compound	method	remark	defect segregation energy with respect to bulk Al$_{3}$Sc (negative = bound) [eV]
diffusion of the pair of substitutional Ru and a vacancy on Al sites along the Σ5 (310)[001] symmetric tilt grain boundary in L12 Al3Sc	RPBE	not checked against measurements	-2.31